Task: estimate the r2SCAN result for V2AlC MAX phase in P63/mmc (-1% biaxial strain in the (10-10) plane).
Answer: cell length c 12.99 Å, crystallographic density D_x 5.020 g/cm^3, mean nearest-neighbour distance 2.175 Å, shortest V–neighbor distance in the first coordination shell 2.001 Å, maximum first-shell V–neighbour separation r_max 2.012 Å and strain component in the direction normal to (101̄0) 0.572 %
Measurements on unstrained V2AlC (211 MAX, P63/mmc) find c = 13.13 Å (powder). Measurements on unstrained V2AlC (MAX phase, P63/mmc) find a density of 4.87 g/cm³ (single crystal, theoretical density from lattice constants).

Q: What does r2SCAN give for Sr2Pd2Mn2Si3Ge in C2 (remark: doubtful)?
A: The ω_max(Γ) of the simulation cell is 308.7 1/cm and the ΔH_mix relative to SrPdMnGe₂ (I4̄m2) and SrPdMnSi₂ (I4̄m2) is -1.111 meV per atom.

Task: estimate the evGW@r2SCAN result for BaGaPO in P3m1.
Answer: computed bandgap energy 2.9 eV

Task: estimate the PBEsol result for Pb₂ZnSe₂Te in P3̄m1.
Answer: electronic DOS in a window of about ±0.2 eV centered on the Fermi energy 0.040 states/eV per atom, Hill-averaged shear modulus G_H 9.44 GPa, polycrystalline Young's modulus (Hill) 26.83 GPa, C11 63.41 GPa, C12 55.35 GPa and C13 46.22 GPa

Q: What does PBEsol give for Y₂ScInN₄ in P4/mmm (remark: without LO-TO splitting)?
A: The highest optical phonon frequency at Γ is 490 1/cm.

Q: What does PBEsol give for InGa₃S₄Te₂ in P1?
A: The average electron effective mass is 0.20 m₀.

Q: What does MACE-MPA-0 (machine-learned potential) give for Zr3PdZn2 in P4mm?
A: The Hill-averaged shear modulus G_H is 30.72 GPa, the polycrystalline Young's modulus (Hill) is 83.87 GPa, the C11 is 132.9 GPa, the C12 is 93.74 GPa, the C13 is 97.35 GPa and the C33 is 103.6 GPa.

Q: What does HSE12 give for HfRh₂Zn in Immm?
A: The computed bandgap energy is 0.0 eV.